DFT results

Task: estimate the revPBE result for VCo3 (P63/mmc).
Answer: ΔH_f -0.15 eV atom⁻¹